Simulation summary

At the r²SCAN level, NiSeO<sub>4</sub> in Cmcm shows a theoretical band gap of 2.55 eV.
At the HSE level, HfSnO<sub>4</sub> in P-42<sub>1</sub>m shows a theoretical least direct gap of 4.46 eV and a density of 8.11 g/cm³.
At the r²SCAN level, BaHf(PO4)2 in C2/m shows a formation energy of -3.11 eV per atom.
According to r²SCAN+rVV10, a chalcopyrite MgSiAs<sub>2</sub>(102) slab in I-42d has a surface energy of 0.87 J/m².
According to r²SCAN, Rb<sub>4</sub>Hf<sub>5</sub>O<sub>12</sub> in P-3m1 has a density of 7.69 g/cm³, an energy above competing phases of -1 meV/atom and a cohesive energy of 6.47 eV/atom.
According to r²SCAN, from the optical spectrum, La<sub>2</sub>IrAu in P2<sub>1</sub>/m has a plasma energy of the free electrons of 3.85 eV.
According to AMSET, without screening, in r²SCAN with spin-orbit coupling, AgMg<sub>2</sub>GaS<sub>4</sub> in I-42m (temperature: 600, carriers: holes, doping: 19) has a mobility of holes at 600 K by AMSET of 1 cm²/(V s), a Seebeck coefficient with 10¹⁹ holes per cm³ at 600 K by AMSET of 597 μV/K and a peak power factor with holes at 600 K by AMSET of 4.1 μW/(cm K²).
At the r²SCAN+U with independent particles and r²SCAN+U's gap, at long wavelengths level, Li<sub>4</sub>Mn<sub>3</sub>V<sub>3</sub>W<sub>2</sub>O<sub>16</sub> in Cm (gap: own, wavelength: 589, thickness: 500) shows a long-wave refractive index by independent particles of 2.46 and a long-wave birefringence by independent particles of 0.232.
According to r²SCAN+rVV10, K<sub>3</sub>TiSe<sub>3</sub> in C2/m has a volume of 31.4 Å³ per atom.
At the r²SCAN level, LaPtAu<sub>2</sub> in C2/c shows a density of 13.95 g/cm³, an energy above competing phases of 22 meV/atom, a cohesive energy of 4.97 eV/atom and a states at Fermi level of 0.33 per eV per atom.
According to r²SCAN, Hg<sub>2</sub>SnSiP<sub>4</sub> in I-4 has a lattice thermal conductivity along a at 300 K by the Boltzmann equation in r2SCAN of 1.95 W/(m K), a lattice thermal conductivity along b at 300 K by the Boltzmann equation in r2SCAN of 1.95 W/(m K), a lattice thermal conductivity along c at 300 K by the Boltzmann equation in r2SCAN of 1.72 W/(m K), a free path beyond which half of the heat is carried at 300 K by the Boltzmann equation in r2SCAN of 78.8 nm, a mean lattice thermal conductivity with one isotope of each element at 300 K by the Boltzmann equation in r2SCAN of 1.90 W/(m K) and a share of the heat-carrying phonons' scattering that is by four-phonon collisions at 300 K by the Boltzmann equation in r2SCAN of 27.8 %.
According to r²SCAN, a Ba<sub>3</sub>CaGa<sub>3</sub>(41-50) slab in P6<sub>3</sub>/mmc has a work function of 2.30 eV.